Calculated properties

| crystal | space group | system | theory | remark | result |
|---|---|---|---|---|---|
| antipolar orthorhombic (Pbca) Hf$_{0.5}$Zr$_{0.5}$O$_{2}$ doped with 6.25 cat.% Ge | - | Hf$_{15}$Zr$_{15}$Ge$_{2}$O$_{64}$ SQS supercell, one configuration, matched to the polar phase's (111) plane at 0% biaxial strain, own lowest-energy orientation | r2SCAN | not checked against measurements | energy referenced to the polar Pca21 film 23.1 meV per formula unit |
| ZrF$_{2}$(OH)$_{2}$ → ZrF$_{2}$(OH) + OH (gas phase) | - | - | CCSD(T)//ωB97X-D3(BJ) | not checked against measurements | BDE at 0 K 5.54 eV |
| gaseous Te(NMe2)(OH) | - | name: (dimethylamido)(hydroxo)tellurium | ωB97M-V//ωB97X-D3(BJ) | - | Te 5p weight in the excess-electron MO of the relaxed anion 61 %; N 2p weight in the excess-electron MO of the relaxed anion 18 %; O 2p weight in the excess-electron MO of the relaxed anion 12 %; root-mean-square radius of the excess electron's orbital at the optimized anion geometry 2.0 Å |
| gaseous Ni(CO)3(OH2) | - | name: aquatricarbonylnickel | B2GP-PLYP-D3(BJ)//ωB97X-D3(BJ) | not checked against measurements; the double hybrid and the other functionals disagree; an electronic state is unsure | ionization energy without geometry relaxation 9.57 eV |
| Si dangling bond back-bonded to two Si and one O near the HfSiO$_{4}$/Si(001) interface | - | 0.7 Å into the Si from interface 1, the upper (001) face of Si against HfSiO4, total charge 0, reaction: Si• + H2 → Si-H + H | r2SCAN | one path at one site in one model; the released atom ends up bonded, not free; the same calculation in HSE06 missed its lab check | ΔE‡ (forward) 0.63 eV |
| porous organosilicate glass (SiCOH) with a CH3:Si ratio of 2:3 (Si$_{27}$C$_{18}$O$_{45}$H$_{54}$ model) | - | one Xe atom, lowest-energy interstitial site of one cell, centre 2.95 Å from the nearest pristine host atom, shortest contact with the host Xe···H 3.23 Å, static configuration | r2SCAN+rVV10 | the glass is a bond-switching model | Bader effective charge of xenon 0.02 e; maximum displacement d$_{max}$ of any glass atom 0.40 Å; host strain energy 0.01 eV |
| Al(111) (clean surface) | - | surface Al atom (bonded to 9 Al, and to O of the adsorbate; 0.2 Å above the adsorbate-free surface's top heavy atom; one of 3 alike) beside intact adsorbed O3, surface coverage 0.91 nm⁻² | r2SCAN on r2SCAN+rVV10 geometries | at best metastable, as a reacted form is lower | Bader atomic charge q(Al) in the electronic ground state 0.70 e; Bader atomic charge q(Al) in the core-hole final state, hole charge counted -0.55 e; highest minus lowest initial-state Al 2p3/2 core-level shift (CLS) among like atoms 0.36 eV |
| pair of neutral F and K atoms in vacuum | - | lowest-energy state found, zero impact parameter, as a function of c.m. collision energy | scalar-relativistic Hartree-Fock | not checked against measurements | closest-approach distance at 1000 eV 0.3668 Å; closest-approach distance at 3000 eV 0.2245 Å |
| c-[CH$_{2}$CH$_{2}$CHCHCH] adsorbed on NbSi$_{2}$(10$\bar{1}$2) with Si termination | - | - | rev-vdW-DF2 | - | net atoms-in-molecules (AIM) charge of the adsorbate -1.24 e; adsorption-induced work function shift Δφ for a surface area of 1.53 nm² per adsorbate -0.52 eV; harmonic ν$_{max}$ of the adsorbate 3002 1/cm |
| short-circuited Al/KNbO$_{3}$/Al heterostructure (tetragonal P4mm film, all layers (001)-oriented) | - | 17 cation planes thick, ending in KO, fcc Al strained to fit the film, abrupt single-domain model | TASK on r2SCAN+rVV10 geometries | not checked against measurements; an electrode reconstructed; sensitive to the k-mesh; carriers spilled into the film in r2SCAN+rVV10, so barriers and fields reflect a pinned band edge, not the interface | out-of-plane electric field in the film (negative when opposite to the polarization) -0.8 MV/cm |
| silicon | - | Pt$_{\mathrm{i}}$, neutral charge state | HSE06 (partly with r2SCAN force constants) + T-matrix and Boltzmann transport | the same calculation in r2SCAN missed its lab check; rough, as it's largely extrapolated to long waves; from a small supercell, whose images affect the defect strongly; rough, as an atom is too loosely held to be harmonic | lattice thermal conductivity at 300 K for a defect concentration of 1 × 10²¹ cm⁻³ 15.6 W/m·K |
| hexagonal zirconium diboride | No. 191 | Mo solute, chemical-potential range limited by precipitation of the pure elements or by vacancies forming spontaneously, without other compounds as competing phases | r2SCAN | this method missed its lab check; may not be converged with the cell's size; this route is in doubt | equilibrium activation energy Q for diffusion via Zr vacancies in the Zr-rich limit, measured from its lowest-energy site 10.95 eV; B-rich equilibrium activation enthalpy of diffusion via V_Zr, with its most stable site as the zero of energy 7.75 eV |
| an isolated pair of neutral Sn and Hf atoms | - | lowest electronic state found, head-on collision, by centre-of-mass energy | scalar-relativistic ωB97M-V | not checked against measurements | closest-approach distance at 300 eV 0.979 Å; closest-approach distance at 1000 eV 0.735 Å; closest-approach distance at 3000 eV 0.541 Å |
| pair of neutral Ca and Ag atoms in vacuum | - | lowest-lying state found, measured from the free-atom dissociation limit | scalar-relativistic r2SCAN | not checked against measurements | pair potential V(r) at r = 2 Å 0.895 eV; pair potential V(r) at r = 2.2 Å -0.496 eV; pair potential V(r) at r = 2.4 Å -1.172 eV |
| bare Pnma-NiSi(010) (shortest cell edge along b) | - | surface Ni atom (bonded to 4 Si, and to Cl of the adsorbate; 0.2 Å above the adsorbate-free surface's top heavy atom; one of 2 alike) beside intact adsorbed SiMeCl3, surface coverage 0.89 nm⁻² | RPBE ΔSCF on r2SCAN+rVV10 geometries | its lab check passed, but had no case like this; the thin slab distorts; the surface is metastable, as it has a lower form; at best metastable, as a reacted form is lower | Ni 2p3/2 core-level shift with respect to the substrate line -0.86 eV |
| gas-phase dissociative electron attachment e⁻ + AlMe(OMe) → Al(OMe) + CH3⁻ | - | - | r2SCAN-D4//ωB97X-D3(BJ) | not checked against measurements | thermochemical onset at 0 K 1.61 eV |